Calculated properties

Compound, Symmetry, System, Functional, Remark, Result
Sn3Ge8Si, "P3m1, #156", +2.25% shear deformation between [11-20] and [0001], DFT (r2SCAN), -, strain-induced change in total energy 1.400 meV/atom; σ_shear 0.781 GPa
scheelite-type scandium orthovanadate, -, "(001) biaxial strain, ε∥ = +1.5%, ε⊥ = 0", SG4, -, strain-induced change in total energy 5.530 meV/atom; direction-averaged in-plane stress σip (positive for tension) 6.022 GPa
KCd2InSe4, "I-42m, #121", "(001) biaxial strain, ε∥ = +3%, ε⊥ = 0", DFT-PBEsol, doubtful: it relaxed to a cell whose proportions differ from the given one's by over 8%, strain-induced change in total energy 15.50 meV/atom; direction-averaged in-plane stress σip (positive for tension) 2.516 GPa
CaSnS2, "P4/mmm, #123", "(001) biaxial strain, ε = +3%", SevenNet-0 (machine-learned potential), -, strain-induced change in total energy 12.19 meV/atom; direction-averaged in-plane stress σip (positive for tension) 2.513 GPa
ordered Al0.5Ga0.5Sb0.25As0.75, "Pmm2, #25", "(001) biaxial strain, ε = -0.75%", r²SCAN-L, -, strain-induced change in total energy 0.347 meV/atom; direction-averaged in-plane stress σip (positive for tension) -0.800 GPa
alpha-GeTe, R3m, +1.5% shear strain between [0001] and [1-100], DFT-PBEsol, -, strain-induced change in total energy 0.731 meV/atom; σ_shear 0.597 GPa
ordered Ga0.5Al0.5As0.5Sb0.5, "Pmc2_1, #26", "(100) biaxial strain, ε = -0.5%", PET-MAD-S 1.6+D3(BJ) (machine-learned potential), -, strain-induced change in total energy 0.493 meV/atom; direction-averaged in-plane stress σip (positive for tension) -0.636 GPa
wolframite indium orthotantalate, -, uniaxially strained by +1% along [010], DFT (r2SCAN), -, "strain-induced change in total energy 0.636 meV/atom; uniaxial stress (+ tensile, − compressive) 1.683 GPa"
SnPb3STeSe2, "Pmm2, #25", uniaxially strained by +2% along [100], DFT (r2SCAN), -, "strain-induced change in total energy 2.303 meV/atom; uniaxial stress (+ tensile, − compressive) 1.094 GPa"
Zr3C2, "P-3m1, #164", "(11-20) biaxial strain, ε = -0.75%", PET-MAD-S 1.6 (machine-learned potential), -, strain-induced change in total energy 1.447 meV/atom; direction-averaged in-plane stress σip (positive for tension) -1.950 GPa
L12 Ni3Ge, Pm-3m, "+1.6% uniaxial strain along [111], other dimensions held", PET-OMat-S (machine-learned potential), -, "strain-induced change in total energy 2.903 meV/atom; uniaxial stress (+ tensile, − compressive) 5.019 GPa"
K2AgSb, "Cmcm, #63", uniaxially strained by -2.25% along [100], DFT (r2SCAN), -, "strain-induced change in total energy 2.128 meV/atom; uniaxial stress (+ tensile, − compressive) -0.902 GPa"